Simulation summary

[DFT-r2SCAN] Sr2LaScO5 (strontium lanthanum scandium oxide) [Pm]: computed least direct gap = 3.19 eV